r2SCAN+rVV10 run on trigonal WSb₂F (P3̄, trigonal) finished: ρ = 8.36 g/cc, formation energy ΔEcp relative to the most competing phases = 107 meV atom⁻¹, cohesive energy = 4.46 eV atom⁻¹, density of states at the Fermi energy = 0.38 per eV per atom
r²SCAN run on orthorhombic CaMgGe₂ (Pnma, orthorhombic) finished: ρ = 3.93 g/cc, formation energy ΔEcp relative to the most competing phases = 57 meV atom⁻¹, cohesive energy = 3.36 eV atom⁻¹, density of states at the Fermi energy = 0.23 per eV per atom
r²SCAN run on hexagonal Ir₆Ge (P6₃/mmc, hexagonal) finished: ρ = 20.39 g/cc, formation energy ΔEcp relative to the most competing phases = 191 meV atom⁻¹, cohesive energy = 6.57 eV atom⁻¹, density of states at the Fermi energy = 0.91 per eV per atom
r2SCAN+rVV10 run on orthorhombic YNbPd₂Se₅ (Pmm2, orthorhombic) finished: ρ = 6.53 g/cc, cohesive energy = 4.74 eV atom⁻¹, density of states at the Fermi energy = 0.273 per eV per atom
GGA-PBEsol run on tetragonal CoPd₆AuSe₄S₄ (P4̄, tetragonal) finished: ρ = 7.72 g/cc, formation energy ΔEcp relative to the most competing phases = 112 meV atom⁻¹, density of states at the Fermi energy = 0.28 per eV per atom
r²SCAN run on Mg3TcRuIn5 (Cmcm), no spin finished: ρ = 6.31 g/cc, cohesive energy = 3.10 eV atom⁻¹, density of states at the Fermi energy = 0.284 per eV per atom
r2SCAN+rVV10 run on triclinic Y₂Cr₂S₅ (P1̄, triclinic) finished: ρ = 4.09 g/cc, formation energy ΔEcp relative to the most competing phases = 38 meV atom⁻¹, cohesive energy = 5.22 eV atom⁻¹
r²SCAN run on tetragonal CrMn₂Pd (P4/mmm, tetragonal) finished: ρ = 7.66 g/cc, formation energy ΔEcp relative to the most competing phases = 7 meV atom⁻¹, cohesive energy = 3.78 eV atom⁻¹, density of states at the Fermi energy = 0.37 per eV per atom
r²SCAN run on triclinic NbOF (P1̄, triclinic) finished: ρ = 5.33 g/cc, formation energy ΔEcp relative to the most competing phases = 136 meV atom⁻¹, cohesive energy = 6.10 eV atom⁻¹
r²SCAN run on orthorhombic Ca₂PdZrO₆ (Pmma, orthorhombic) finished: ρ = 5.20 g/cc, formation energy ΔEcp relative to the most competing phases = 43 meV atom⁻¹, cohesive energy = 5.70 eV atom⁻¹
r2SCAN+rVV10 run on monoclinic Fe₂CuAuP₂ (Cm, monoclinic) finished: ρ = 9.51 g/cc, formation energy ΔEcp relative to the most competing phases = 142 meV atom⁻¹, cohesive energy = 4.34 eV atom⁻¹, density of states at the Fermi energy = 0.30 per eV per atom
r2SCAN+rVV10 run on rock-salt ScP (Fm3̄m, cubic) finished: ρ = 3.38 g/cc, formation energy ΔEcp relative to the most competing phases = -273 meV atom⁻¹, cohesive energy = 5.59 eV atom⁻¹, density of states at the Fermi energy = 0.10 per eV per atom; vs expt.: density 3.28 g/cm³ (X-ray), cohesive energy 1062 kJ/mol (heats of formation)